r2SCAN+rVV10 predicts that TaS2Cl2 (space group C2/m, No. 12) has a volume of 25.2 Å³ per atom.
r²SCAN predicts that RaPd2P2 (space group P4/nmm, No. 129) has a volume of 21.8 Å³ per atom.
r²SCAN gives RbKGeF6 (space group F-43m, No. 216) a volume of 16.2 Å³ per atom.
GGA-PBEsol gives LaRh (space group Cmcm, No. 63) a volume of 22.6 Å³ per atom.
r2SCAN+rVV10 predicts that Pb2PdBr6 (space group P2_1/c, No. 14) has a volume of 28.8 Å³ per atom.
r²SCAN gives Ti4Cd5N3 (space group R3m, No. 160) a volume of 14.7 Å³ per atom.
r2SCAN+rVV10 predicts that CsTaB6O12 (space group R-3) has a volume of 12.2 Å³ per atom.
GGA-PBEsol predicts that Ba2MgZn2 (space group P4/mbm, No. 127) has a volume of 31.0 Å³ per atom.